Simulation summary

lone Au adatom on free-standing Cairo-pentagonal monolayer PdS2 / HSE (remark: such sites, shapes and spins missed their lab check) / z(Au) − z(outer atomic plane), charge state q = 0: 1.95 angstrom / net Bader charge of Au in the 0 charge state: -0.08 e / N_↑ − N_↓ (q = -1): 0.0 μ_B / Au–S bond length to the nearest neighbor (q = -1): 2.27 angstrom / net Bader charge of Au in the -1 charge state: 0.10 e
an adatom of Au on free-standing monolayer 2H-WS2 / HSE (remark: such sites, shapes and spins missed their lab check) / z(Au) − z(outer atomic plane), charge state q = 0: 2.39 angstrom / net Bader charge of Au in the 0 charge state: -0.07 e / N_↑ − N_↓ (q = -1): 0.0 μ_B / Au–S bond length to the nearest neighbor (q = -1): 2.88 angstrom / z(Au) − z(outer atomic plane), charge state q = -1: 2.27 angstrom / net Bader charge of Au in the -1 charge state: -0.36 e